Calculated properties

CeHgOSb (P4/nmm) / r2SCAN / Ce spin moment magnitude (with SOC) 0.92 μ_B / total spin moment (SOC included) 0.99 μB per formula unit
C16H34N6O4S2 (P-1) / r2SCAN+rVV10 / Bader partial charge averaged over C sites 0.43 e / Bader partial charge averaged over H sites 0.12 e / Bader partial charge averaged over O sites -1.13 e / Bader partial charge averaged over N sites -1.02 e / Bader partial charge averaged over S sites -0.13 e
CaPd3 (R-3m) / r2SCAN / bandwidth of hyperbolic dispersion 0.00 eV / average imaginary part of the interband relative permittivity (800–2500 nm) 41
La2Ni2Ge3 (Cmcm) / r2SCAN / orbital-resolved DOS at EF for La 5d (eV⁻¹ per La atom) 0.47 / orbital-resolved DOS at EF for La 4f (eV⁻¹ per La atom) 0.051 / orbital-resolved DOS at EF for Ni 3d (eV⁻¹ per Ni atom) 0.52 / orbital-resolved DOS at EF for Ge 4s (eV⁻¹ per Ge atom) 0.013 / orbital-resolved DOS at EF for Ge 4p (eV⁻¹ per Ge atom) 0.23
Ti3Pd2Al (Cmmm) / r2SCAN / orbital-resolved DOS at EF for Ti 3d (eV⁻¹ per Ti atom) 0.96 / orbital-resolved DOS at EF for Pd 4d (eV⁻¹ per Pd atom) 0.26 / orbital-resolved DOS at EF for Al 3p (eV⁻¹ per Al atom) 0.29
Ca2Cu3ZnGe4 (calcium copper zinc germanide) (P-4m2) / r2SCAN / ρλ along the worst axis 24.0 ×10⁻¹⁶ Ω m²
SrCa2LaPd (P4/mmm) / r2SCAN / ε1 at 633 nm -6.9 / imaginary permittivity ε″ at 633 nm 10
Ca-La-Ir compound CaLa3Ir2 (Ibam) / r2SCAN / Bader partial charge averaged over Ca sites 1.13 e / Bader partial charge averaged over La sites 1.21 e / Bader partial charge averaged over Ir sites -2.38 e
BaAuGe2 (barium gold germanide) (Cmcm) / r2SCAN / stiffness matrix element C11 79.9 GPa / stiffness matrix element C12 39.3 GPa / stiffness matrix element C13 47.3 GPa / stiffness matrix element C22 104 GPa / stiffness matrix element C23 54.7 GPa / stiffness matrix element C33 94.2 GPa
C10H13NO (P21) / r2SCAN+rVV10 / electron effective mass along a 2.9 m₀ / effective mass of electrons along the crystallographic b axis 7.9 m₀
K2NaTlO3 (potassium sodium thallium oxide) (P21/c) / r2SCAN / Vzz at the Na nucleus 0.94 ×10²¹ V/m² / asymmetry parameter η of the Na EFG tensor 0.11 / Na quadrupolar coupling magnitude 2.37 MHz / highest zero-field quadrupole resonance frequency of the Na nuclei 1.19 MHz / Vzz at the Tl nucleus 34.2 ×10²¹ V/m² / asymmetry parameter η of the Tl EFG tensor 0.72
Ag3SbTe4 (Pmn21) / r2SCAN+rVV10 / Vzz at the Sb nucleus 1.10 ×10²¹ V/m² / asymmetry parameter η of the Sb EFG tensor 0.59 / Sb quadrupolar coupling magnitude 14.4 MHz / highest zero-field quadrupole resonance frequency of the Sb nuclei 4.07 MHz
CuIBr3 (P-1) / r2SCAN+rVV10 / E_above_hull 70 meV per atom / E_coh 2.22 eV atom⁻¹ / ρ_calc 4.44 g/cm3 / formation energy per atom including spin-orbit coupling -0.214 eV atom⁻¹
praseodymium metaphosphate (C2221) / r2SCAN shifted to the HSE06 gap / a-axis refractive index at 589 nm 1.64 / refractive index nb at 589 nm 1.63 / refractive index nc at 589 nm 1.60
Na3TmI6 (C2) / r2SCAN+rVV10 / density of states effective mass for electrons 2.4 m₀ / 300 K effective density of conduction-band states NC 9.6e+19 cm⁻³ / gap to the next-higher conduction band 0.09 eV / hole effective mass mp* 1.7 m₀ / mdh* 2.8 m₀ / effective density of states in the valence band at 300 K 1.2e+20 cm⁻³
Ba6FNSn2 (Fm-3m) / r2SCAN+rVV10 / calculated band gap with SOC 0.00 eV
Ti2PdPtCu2Al2 (P-4m2) / r2SCAN / orbital-resolved DOS at EF for Ti 3d (eV⁻¹ per Ti atom) 1.00 / orbital-resolved DOS at EF for Pd 4d (eV⁻¹ per Pd atom) 0.14 / orbital-resolved DOS at EF for Pt 5d (eV⁻¹ per Pt atom) 0.24 / orbital-resolved DOS at EF for Cu 3d (eV⁻¹ per Cu atom) 0.17 / orbital-resolved DOS at EF for Al 3p (eV⁻¹ per Al atom) 0.24
Fe2Ir (Cmcm) / r2SCAN / volume-normalised absorption cross-section of a small spherical particle in water over 400–700 nm 12 μm²/μm³ / volume-normalised absorption cross-section of a small spherical particle in water over 700–1350 nm 5.3 μm²/μm³
CaVO3 (calcium vanadium oxide) (P-1) / r2SCAN+U / stiffness matrix element C44 62.6 GPa / stiffness matrix element C55 54.9 GPa / stiffness matrix element C66 70.4 GPa / stiffness matrix element C14 -0.5 GPa / stiffness matrix element C15 -1.5 GPa / stiffness matrix element C16 13.0 GPa
melilite-type BeCa2O7Si2 / r2SCAN / Vzz at the Ca nucleus -2.48 ×10²¹ V/m² / asymmetry parameter η of the Ca EFG tensor 0.38 / Ca quadrupolar coupling magnitude 2.45 MHz / highest zero-field quadrupole resonance frequency of the Ca nuclei 0.517 MHz / Vzz at the Be nucleus 0.139 ×10²¹ V/m² / asymmetry parameter η of the Be EFG tensor 0.00
Ca2GaSbSe5 (Cmc21) / HSE06 / calculated Eg (direct) 1.85 eV / calculated band gap with SOC 1.39 eV / calculated min. direct gap (incl. SOC) 1.81 eV
AgAlGeO4 (I-4) / r2SCAN / K0 78 GPa
AgGeTe3 (Cc) / r2SCAN+rVV10 / Bader partial charge averaged over Ag sites 0.14 e / Bader partial charge averaged over Ge sites 0.40 e / Bader partial charge averaged over Te sites -0.18 e
skutterudite Co2Ge3Te3 / r2SCAN / modulus of rigidity (G) 69.1 GPa / Young's modulus E 166 GPa / Poisson's ratio 0.20 / ρ_calc 7.20 g/cm3 / K 91.8 GPa / AU 0.12
Sr2AgSb2 (strontium silver antimonide) (C2/m) / r2SCAN+rVV10 / D(EF) with spin-orbit interaction 0.04 per eV per atom
SrAg2In4 (Pnma) / r2SCAN / intraband plasma frequency 4.19 eV / Fermi-surface rms average of vF 7.26 ×10⁵ m/s / ρ0λ product 21.5 ×10⁻¹⁶ Ω m² / smallest principal plasma frequency 3.41 eV / maximum plasma frequency 4.97 eV / ρλ product along the best axis 15.2 ×10⁻¹⁶ Ω m²
Hf4NiCuSb2 (hafnium nickel copper antimonide) (Pm) / r2SCAN / mean Bader atomic volume of hafnium 15.8 Å^3 / mean Bader atomic volume of nickel 18.6 Å^3 / mean Bader atomic volume of copper 18.7 Å^3 / mean Bader atomic volume of antimony 27.3 Å^3
NdNi2Ge2 (I4/mmm) / r2SCAN / V/N 16.7 Å³/atom
BaIr2Zn (R-3m) / r2SCAN / intraband plasma frequency 2.40 eV / Fermi-surface rms average of vF 2.72 ×10⁵ m/s / ρ0λ product 30.7 ×10⁻¹⁶ Ω m² / smallest principal plasma frequency 1.17 eV / maximum plasma frequency 2.82 eV / ρλ product along the best axis 21.5 ×10⁻¹⁶ Ω m²
CoGd2I2Si (P3m1) / r2SCAN+rVV10 / D(EF) with spin-orbit interaction 0.31 per eV per atom
Sr2In3Bi3 (Pmmm) / r2SCAN+rVV10 / orbital-resolved DOS at EF for Sr 4d (eV⁻¹ per Sr atom) 0.25 / orbital-resolved DOS at EF for In 5s (eV⁻¹ per In atom) 0.089 / orbital-resolved DOS at EF for In 5p (eV⁻¹ per In atom) 0.27 / orbital-resolved DOS at EF for Bi 6s (eV⁻¹ per Bi atom) 0.026 / orbital-resolved DOS at EF for Bi 6p (eV⁻¹ per Bi atom) 0.41
Na4Cr2O8·3H2O (Fdd2) / r2SCAN / ratio of bulk modulus to shear modulus 1.94 / longitudinal elastic wave velocity (vl) 4.86 km/s / vt 2.69 km/s / average elastic wave velocity vm 3.00 km/s / ΘD 402 K / minimum lattice thermal conductivity κ_min 1.2 W m⁻¹ K⁻¹